DFT results

## MoO(PO4) (P4/n)
r²SCAN+U+rVV10 results
magnetic moment at the Mo site: 0.43 μ_B

## La$_3$Pd$_4$Sn$_6$ (Pnma)
r2SCAN meta-GGA results
electronic density of states at the Fermi level N(E$_F$): 0.41 per eV per atom

## La$_2$Cu$_2$Ag (Cmmm)
r2SCAN meta-GGA results
real part of the dielectric function at 633 nm: -9.5
dielectric loss factor ε″ at 633 nm wavelength: 9.7

## C13H11NO3S (P-1)
r²SCAN+rVV10 results
average electron effective mass: 6.10 m_e

## CaCu10In (Pmmm)
r2SCAN meta-GGA results
product of resistivity and electron mean free path along the least favourable axis: 13.0 ×10⁻¹⁶ Ω m²

## Cs$_3$SmTb$_2$Te$_6$ (C2/m)
HSE06 hybrid DFT results
remark: 4f levels left out
computed VBM–CBM gap: 1.87 eV

## Hf$_3$Zr$_3$AuSb$_2$ (P-62m)
r2SCAN meta-GGA results
real part of the dielectric function at 633 nm: 1.1
dielectric loss factor ε″ at 633 nm wavelength: 20

## Na2HfSnTe4 (#10)
r²SCAN+rVV10 results
lightness in the CIE L*a*b* color space: 64
redness (a*): 2
b*: -2
C* (CIELAB color): 3

## YIrSn$_2$ (Cmcm)
r2SCAN meta-GGA results
4d-projected electron count per Y site in the occupied bands: 2.1
centre of gravity of the occupied Y 4d states with respect to the Fermi energy: -3.01 eV
5d-projected electron count per Ir site in the occupied bands: 8.2
centre of gravity of the occupied Ir 5d states with respect to the Fermi energy: -3.10 eV
5s-projected electron count per Sn site in the occupied bands: 1.3
centre of gravity of the occupied Sn 5s states with respect to the Fermi energy: -8.30 eV

## ZnGa$_3$Al$_{12}$ (P4/mmm)
r2SCAN meta-GGA results
modulus of elasticity in shear: 29.5 GPa
elastic modulus (E): 79.3 GPa
Poisson's ratio σ: 0.34
theoretical density: 3.88 g/cm3
bulk modulus B: 84.1 GPa
universal elastic anisotropy (A$_U$): 0.05

## Cs$_2$TlSb (Imm2)
HSE06 hybrid DFT results
computed smallest direct gap: 0.89 eV
computed band gap with SOC: 0.30 eV
computed smallest direct gap including spin–orbit coupling (SOC): 0.61 eV

## Sc2Ru5P3 (Cmc21)
r2SCAN meta-GGA results
3d-projected electron count per Sc site in the occupied bands: 1.9
centre of gravity of the occupied Sc 3d states with respect to the Fermi energy: -2.46 eV
4d-projected electron count per Ru site in the occupied bands: 7.4
centre of gravity of the occupied Ru 4d states with respect to the Fermi energy: -2.76 eV
3p-projected electron count per P site in the occupied bands: 3.4
centre of gravity of the occupied P 3p states with respect to the Fermi energy: -5.26 eV

## Sc4AlGe7 (I-4m2)
r2SCAN meta-GGA results
unscreened plasma frequency: 4.12 eV
root-mean-square Fermi velocity: 5.39 ×10⁵ m/s
λ × ρ$_0$: 17.1 ×10⁻¹⁶ Ω m²
smallest intraband plasma frequency: 2.05 eV
largest principal plasma frequency: 4.83 eV
ρ$_{0λ}$ along the best axis: 12.7 ×10⁻¹⁶ Ω m²

## RbLiZrS$_3$ (Cmcm)
r2SCAN meta-GGA results
E$_{form}$: -1.73 eV per atom

## Ca8Pd2Au (Cm)
r2SCAN meta-GGA results
⟨q$_{Bader}$⟩(Ca): 1.08 e
⟨q$_{Bader}$⟩(Pd): -2.99 e
⟨q$_{Bader}$⟩(Au): -2.70 e

## Rb$_4$LiZn$_3$F$_{12}$ (Im-3m)
HSE06 hybrid DFT results
computed VBM–CBM gap: 0.00 eV

## CoSbSe3 (Pnma)
r²SCAN+rVV10 results
magnitude of the Sb quadrupole coupling constant: 251 MHz
position of the highest-frequency peak in the antimony NQR spectrum: 74.6 MHz

## Ho$_2$Te$_5$ (Cmcm)
r²SCAN+rVV10 results
C11: 105 GPa
C12: 16.0 GPa
C13: 71.7 GPa
C22: 77.4 GPa
C23: 16.5 GPa
C33: 105 GPa

## Nb$_3$CoN (Cmcm)
r²SCAN + SOC results
orbital magnetic moment of cobalt with spins along the a axis: 0.068 μ_B
orbital magnetic moment of cobalt with spins along the b axis: 0.066 μ_B

## AcMgSnBr (R-3m)
r²SCAN+rVV10 results
E$_{form}$: -1.18 eV per atom

## Y2Ir6B (Fm-3m)
r2SCAN meta-GGA results
computed band gap with SOC: 0.00 eV

## Ti$_2$Ni$_3$Pt$_4$ (C2/m)
r2SCAN meta-GGA results
logarithmic volume derivative of the magnetic moment: 4.62
bulk modulus B: 228 GPa

## TaNiRh (P6$_3$/mmc)
r2SCAN meta-GGA results
Ta 5d partial density of states at the Fermi level per eV per Ta atom: 0.29
Ni 3d partial density of states at the Fermi level per eV per Ni atom: 0.13
Rh 4d partial density of states at the Fermi level per eV per Rh atom: 0.30

## LaMgPdAg (R3m)
r2SCAN meta-GGA results
E$_{form}$: -0.52 eV per atom